Calculated properties

AlGaIn₂O₆ (No. 146)
functional: GW (G0W0 from PBE)
computed energy gap: 3.70 eV

Ag2F3 (R-3c)
functional: WC
computed energy gap: 0.00 eV